Simulation summary

We ran PET-OMat-S (machine-learned potential) on Nb3Co2Al3 [P-62m, hexagonal] and found that its shear modulus (VRH average) is 41.61 GPa, its aggregate Young's modulus Y (VRH) is 114.6 GPa, its elastic stiffness constant C11 is 229.9 GPa, its elastic stiffness constant C12 is 97.08 GPa, its elastic stiffness constant C13 is 140.4 GPa and its elastic stiffness constant C33 is 177.8 GPa. We ran MACE-MPA-0+D3(BJ) (machine-learned potential) on PbSbO2I [Cmcm] and found that its shear modulus (VRH average) is 19.38 GPa, its aggregate Young's modulus Y (VRH) is 51.28 GPa, its ν_VRH is 0.323, its longitudinal wave velocity of the polycrystalline aggregate is 3.154 km s⁻¹, its transverse acoustic velocity v_T in polycrystalline form is 1.612 km s⁻¹ and its Debye temperature derived from elastic moduli is 192.7 K. We ran HSE12s+SOC on SrHfNb2O8 [C2/m] and found that its shear modulus (VRH average) is 30.13 GPa, its aggregate Young's modulus Y (VRH) is 76.36 GPa, its maximum phonon frequency at Γ (simulation cell) is 962.2 cm⁻¹, its ν_VRH is 0.267, its longitudinal wave velocity of the polycrystalline aggregate is 4.457 km s⁻¹ and its transverse acoustic velocity v_T in polycrystalline form is 2.511 km s⁻¹. When Sr4Zr3PbO12 [Im-3m, cubic] is calculated with BEEF-vdW, the shear modulus (VRH average) is 79.21 GPa, the aggregate Young's modulus Y (VRH) is 199.2 GPa, the elastic stiffness constant C11 is 271.0 GPa, the elastic stiffness constant C12 is 70.04 GPa and the elastic stiffness constant C44 is 67.52 GPa.